| Formula | Space group | System | Method | Remark | Direction-averaged hole mass mh (harmonic mean) [m_0] |
|---|---|---|---|---|---|
| KTlPb₂I₆ | Amm2, no. 38 | (1,1) superlattice | r2SCAN | doubtful | 0.718 |
| cubic perovskite MgRbF3 | Pm-3m | - | PBEsol | doubtful | 2.598 |
| AlGaN2 | P-6m2 | 3 + 3 superlattice | PBE | - | 0.509 |
| ScCdInC₂ | P4̄m2, no. 115 | - | PBE | - | 0.867 |